First-principles data

Formula  Space group  System  Method  Remark  WF [eV]
CaScCu2Ga2  P-3m1  (11-20) surface, 4.3 Å film  HSE  doubtful  3.7
IrAu₈ (1 1 0) surface  #139  12.2 Å film  r²SCAN  -  5.1
Sr₂P (112̄0) surface  #166  8.9 Å film  vdW-DF  -  1.8
ZrCuSi₂ (1 0 0) surface  #129  3.7 Å film  r²SCAN  -  4.6
Pd₃InSn (1 0 0) surface  #12  4.9 Å film  HSE  -  4.5
ordered Mn₂Ga₀.₅Al₂.₅ (1 0 0) surface  #12  5.9 Å film  r2SCAN+rVV10  -  4.4
Ta₄Mo (0001) surface  #166  9.4 Å film  r²SCAN  -  3.7
LiNi₂Si (1 1 0) surface  #225  5.8 Å film  HISS  -  3.8